compound; space group; functional; field gradient Vzz (Sc) [×10²¹ V/m²]; field gradient's asymmetry (Sc); quadrupole coupling size (Sc) [MHz]; highest NQR line (Sc) [MHz]; field gradient Vzz (Sn) [×10²¹ V/m²]; field gradient's asymmetry (Sn)
MoO6ScSn; P4_2nm; r²SCAN+U; 3.36; 0.68; 17.9; 3.64; 7.36; 0.56